First-principles data

formula & system & theory & remark & free-surface segregation energy from a substitutional site in bulk Ru (negative if bound) (solute at its most stable site on either fracture surface) [eV] \\
\hline
S at the (10-13)[1-210] symmetric tilt grain boundary in hcp Ru & one solute atom per 0.67 nm² & r2SCAN meta-GGA & not checked against measurements; the host has moments that may be an artifact & -4.93 \\